Q: What does r2SCAN with spin–orbit coupling give for Sr2FeGeN in P21/m, #11?
A: The μ_orb of Fe (spins ∥ [1 0 −0.37]) is 0.071 μ_B, the μ_orb of Ge (spins ∥ [1 0 −0.37]) is 0.000 μ_B, the μ_orb of N (spins ∥ [1 0 −0.37]) is -0.002 μ_B, the Fe orbital moment for magnetization along the b axis is 0.033 μ_B, the Ge orbital moment for magnetization along the b axis is 0.011 μ_B and the N orbital moment for magnetization along the b axis is 0.007 μ_B.